Calculated properties

| Crystal | Symmetry | Method | Electronic density of states near the Fermi level (within about 0.4 eV) [states/eV per atom] | Shear modulus (VRH average) [GPa] | Young's modulus (Voigt–Reuss–Hill average) [GPa] | Highest zone-center phonon frequency of the computed cell [cm⁻¹] | ΔE_mix vs. P21/m TaPtGe and P21/m TaPtSi [meV atom⁻¹] | ν (Hill average) |
|---|---|---|---|---|---|---|---|---|
| ordered TaPtSi0.25Ge0.75 | Cm, monoclinic | DFT-PBEsol | 0.351 | 80.73 | 214.1 | 360.2 | 5.410 | 0.326 |